Calculated properties

Crystal & Space group & System & Method & Result \\
\hline
NiTeBr & R3m & on the lattice of RhTeBr & r2SCAN+rVV10 & DOS near E$_F$ (about ±0.2 eV) 0.447 states/eV per atom; average Fermi velocity 3.743 10⁵ m/s; spin polarisation near the Fermi level 99.88 %; largest local magnetic moment (spin contribution) 0.924 μ_B \\
CoPd$_2$ & C2/m, monoclinic & ↑↓↑↓ spin stacking of (010) planes & DFT (PBEsol) & magnetization M 0.00 μB per atom \\